{"formula": "Cu1 H6 Li2 Pd1", "sg": "Fm-3m", "xc": "PBEsol", "bulk modulus K [GPa]": 84}
{"formula": "O1 S15 Sn4 Sr12", "sg": "I-43m", "xc": "r²SCAN", "bulk modulus K [GPa]": 45}
{"formula": "Al2 O1 Y6", "sg": "Fm-3m", "xc": "PBEsol", "bulk modulus K [GPa]": 68}
{"formula": "Ni4VO5", "sg": "I4/m", "xc": "r2SCAN+U", "bulk modulus K [GPa]": 206}
{"formula": "Ni2 Pd5", "sg": "I4/mmm", "xc": "r²SCAN", "bulk modulus K [GPa]": 190}
{"formula": "Al3 In2 Li1 S8", "sg": "Imm2", "xc": "r2SCAN+rVV10", "bulk modulus K [GPa]": 76}
{"formula": "Ba1 N4", "sg": "I4/mmm", "xc": "PBEsol", "bulk modulus K [GPa]": 39}
{"formula": "As4 Ba4 Hf1", "sg": "P-43n", "xc": "r2SCAN+rVV10", "bulk modulus K [GPa]": 41}
{"formula": "Al2 Be1 Se4", "sg": "Fd-3m", "xc": "r²SCAN", "bulk modulus K [GPa]": 79}
{"formula": "AlSe", "sg": "P63/mmc", "xc": "r2SCAN+rVV10", "bulk modulus K [GPa]": 31}
{"formula": "Zn3InPSe3", "sg": "R3m", "xc": "r2SCAN+rVV10", "bulk modulus K [GPa]": 67}
{"formula": "MgIn2Se4", "sg": "R-3m", "xc": "r2SCAN+rVV10", "bulk modulus K [GPa]": 34}
{"formula": "MnCoP8", "sg": "P-1", "xc": "r²SCAN", "bulk modulus K [GPa]": 113}
{"formula": "La3BiO7", "sg": "Cmcm", "xc": "r²SCAN", "bulk modulus K [GPa]": 120}
{"formula": "Hg1 Mg2 Te3", "sg": "P3m1", "xc": "r2SCAN+rVV10", "bulk modulus K [GPa]": 40}
{"formula": "Ba1 Nb6 O21 Rb6 Sn1", "sg": "R3", "xc": "r²SCAN", "bulk modulus K [GPa]": 114}
{"formula": "Nb4C3O2", "sg": "C2/m", "xc": "r²SCAN", "bulk modulus K [GPa]": 239}
{"formula": "O8 Ru3 Ti1", "sg": "Immm", "xc": "r²SCAN", "bulk modulus K [GPa]": 255}
{"formula": "Ce1 O12 V4", "sg": "I41/acd", "xc": "r²SCAN", "bulk modulus K [GPa]": 56}
{"formula": "Co1 Cu1 Hf2 Sn2", "sg": "P-42c", "xc": "r²SCAN", "bulk modulus K [GPa]": 131}
{"formula": "C12 K1 Li1", "sg": "P6/mmm", "xc": "r²SCAN", "bulk modulus K [GPa]": 133}
{"formula": "Cu2 O5 Pd3", "sg": "Cccm", "xc": "r2SCAN+U", "bulk modulus K [GPa]": 175}
{"formula": "half-Heusler HfOsTe", "xc": "r2SCAN+rVV10", "bulk modulus K [GPa]": 172}
{"formula": "Li3 Se4", "sg": "P1", "xc": "r2SCAN+rVV10", "bulk modulus K [GPa]": 27}
{"formula": "AgGa2AsS2", "sg": "P63mc", "xc": "r²SCAN", "bulk modulus K [GPa]": 69}
{"formula": "Bi1 Sb1 Th1", "sg": "I4/mmm", "xc": "r2SCAN+rVV10", "bulk modulus K [GPa]": 76}
{"formula": "Cd1 In2 N4 Sn1", "sg": "Pmn21", "xc": "r2SCAN+rVV10", "bulk modulus K [GPa]": 140}
{"formula": "In4S5", "sg": "I4/m", "xc": "r²SCAN", "bulk modulus K [GPa]": 64}
{"formula": "Bi1 Fe1 Na1 O6 Ta1", "sg": "R3", "xc": "r2SCAN+U", "bulk modulus K [GPa]": 119}
{"formula": "In1 Pb2 Se4 Tl1", "sg": "C2/m", "xc": "r²SCAN", "bulk modulus K [GPa]": 32}
{"formula": "Nb3 O10 Pa1", "sg": "P6/mmm", "xc": "r2SCAN+rVV10", "bulk modulus K [GPa]": 223}
{"formula": "Mg3 Te4 Tl2", "sg": "P-3m1", "xc": "r2SCAN+rVV10", "bulk modulus K [GPa]": 28}